At the MACE-MPA-0 (machine-learned potential) level, Sn3Se4 (Pbam, orthorhombic) (remark: doubtful: it relaxed to a cell whose proportions differ from the given one's by over 8%; without LO-TO splitting) shows a highest zone-center phonon of 183 cm⁻¹.
At the AM05 level, Nb2C (P-3m1, trigonal) shows a density of states within about 0.2 eV of the Fermi level of 0.497 states/eV per atom and a mean Fermi velocity of 2.921 10⁵ m/s.
At the rVV10 level, SrPbSCl2 (P2/m, monoclinic) (remark: without LO-TO splitting) shows a highest zone-center phonon of 223 cm⁻¹.
At the rev-vdW-DF2 level, Nb (Pm-3n) shows a density of states within about 0.2 eV of the Fermi level of 1.455 states/eV per atom.